Computed values

At the r²SCAN+rVV10 level, initially bare Mo(211), after adsorbing 12.4 N per nm² (0.97 nm² cell) (remark: a rebuilt layer, which a real surface needn't reach; r2SCAN+rVV10's magnetism here may be an artefact) shows a number of broken back bonds per cell of 3.